Simulation summary

At the r²SCAN level, B<sub>3</sub>BaC<sub>2</sub>N [C2/c, monoclinic] shows a modulus of rigidity of 60 GPa and a Young's modulus (Y) of 153 GPa.
At the r2SCAN+U level, CeMnCl<sub>6</sub> (cerium manganese chloride) [P2/c, monoclinic] shows a modulus of rigidity of 13 GPa and a Young's modulus (Y) of 32 GPa.
According to r2SCAN+D4, ScOBr (scandium oxybromide) [R-3m, rhombohedral] has a modulus of rigidity of 22 GPa and a Young's modulus (Y) of 56 GPa.
According to r2SCAN+U, KSr<sub>2</sub>Ni<sub>2</sub>O<sub>6</sub> (potassium strontium nickel oxide) [I4/mmm, tetragonal] has a modulus of rigidity of 44 GPa and a Young's modulus (Y) of 114 GPa.
At the r²SCAN level, V<sub>4</sub>Mn<sub>2</sub>C<sub>5</sub> (vanadium manganese carbide) [C2/m, monoclinic] shows a modulus of rigidity of 160 GPa and a Young's modulus (Y) of 387 GPa.
At the r2SCAN+rVV10 level, BC<sub>8</sub>Rb [P-6, hexagonal] shows a modulus of rigidity of 64 GPa and a Young's modulus (Y) of 156 GPa.
According to r²SCAN, CaFe4Al6Si2 [Immm] has a modulus of rigidity of 86 GPa and a Young's modulus (Y) of 208 GPa.
According to r²SCAN, Bi<sub>2</sub>RuO<sub>5</sub> (bismuth ruthenium oxide) [P2<sub>1</sub>/c, monoclinic] has a modulus of rigidity of 32 GPa and a Young's modulus (Y) of 83 GPa.
At the r²SCAN level, WCo<sub>5</sub>Ir<sub>2</sub>B<sub>2</sub> (tungsten cobalt iridium boride) [C2/m, monoclinic] shows a modulus of rigidity of 124 GPa and a Young's modulus (Y) of 323 GPa.
At the r2SCAN+rVV10 level, In<sub>2</sub>VTe<sub>4</sub> (indium vanadium telluride) [P-3m1, trigonal] shows a modulus of rigidity of 15 GPa and a Young's modulus (Y) of 39 GPa.
According to r2SCAN+U, PbNiO<sub>3</sub> (lead nickelate) [R-3, rhombohedral] has a modulus of rigidity of 64 GPa and a Young's modulus (Y) of 168 GPa.
According to r²SCAN, the Ti-Mn-Al compound Ti<sub>7</sub>Mn<sub>8</sub>Al [Pm-3m, cubic] has a modulus of rigidity of 65 GPa and a Young's modulus (Y) of 153 GPa.
According to r2SCAN+U, Fe<sub>2</sub>GaCrO<sub>6</sub> (iron gallium chromium oxide) [Pna2<sub>1</sub>, orthorhombic] has a modulus of rigidity of 79 GPa and a Young's modulus (Y) of 208 GPa.
According to r2SCAN+U+rVV10, MnF<sub>6</sub> (manganese fluoride) [P-1, triclinic] has a modulus of rigidity of 9 GPa and a Young's modulus (Y) of 24 GPa.
At the PBEsol level, Co2Ni [Pnma] shows a modulus of rigidity of 121 GPa and a Young's modulus (Y) of 310 GPa.
At the PBEsol level, MnFe2B [Pnma] shows a modulus of rigidity of 135 GPa and a Young's modulus (Y) of 349 GPa.
According to r2SCAN+U, CaCu<sub>5</sub>O<sub>6</sub> (calcium copper oxide) [P4<sub>2</sub>/mmc, tetragonal] has a modulus of rigidity of 42 GPa and a Young's modulus (Y) of 115 GPa.
According to r²SCAN, W2B [I41/amd] has a modulus of rigidity of 193 GPa and a Young's modulus (Y) of 487 GPa.
According to r²SCAN, Lu<sub>3</sub>CdN (lutetium cadmium nitride) [Pm-3m, cubic] has a modulus of rigidity of 79.6 GPa and a Young's modulus (Y) of 189 GPa.
At the r²SCAN level, AsPa<sub>2</sub>S [R-3m, rhombohedral] shows a modulus of rigidity of 51 GPa and a Young's modulus (Y) of 134 GPa.
According to r2SCAN+U, Cu<sub>8</sub>MoO<sub>24</sub>Tc<sub>4</sub>W<sub>3</sub> [R-3, rhombohedral] has a modulus of rigidity of 80 GPa and a Young's modulus (Y) of 215 GPa.
At the r2SCAN+rVV10 level, S<sub>3</sub>Sb<sub>3</sub>Se [P-1, triclinic] shows a modulus of rigidity of 10 GPa and a Young's modulus (Y) of 24 GPa.
According to r²SCAN, Pd8InBi2 [Immm] has a modulus of rigidity of 38 GPa and a Young's modulus (Y) of 103 GPa.
At the r²SCAN level, Na<sub>2</sub>BaMgI<sub>6</sub> (sodium barium magnesium iodide) [R3, rhombohedral] shows a modulus of rigidity of 7 GPa and a Young's modulus (Y) of 18 GPa.